Computed values

Q: What does PBEsol on HSE06 geometries give for Cl on the O site adjacent to Hf on the Zr site in monoclinic ZrO₂ (space group P2₁/c) (charge 0, spin 1/2, on the O site with 3 Zr at a mean 2.09 Å, about C1 symmetry, nucleus: Zr with 7 O at 2.06 to 2.29 Å, 5.58 Å from the atom with the most spin) (remark: not checked against measurements)?
A: The quadrupolar coupling constant of ⁹¹Zr is -25.5 MHz.

Q: What does PBEsol on HSE06 geometries give for La on the Hf site adjacent to a H interstitial in Hf1 O4 Zr1 (space group Pc) (polar orthorhombic phase, Hf and Zr in alternate (001) planes, charge +1, spin 1/2, about C1 symmetry, nucleus: Zr with 7 O at 2.02 to 2.30 Å, 4.01 Å from the atom with the most spin) (remark: a lower, rearranged state exists)?
A: The quadrupolar coupling constant of ⁹¹Zr is 24.8 MHz and the Voronoi spin population of the atom is 0.009 electrons.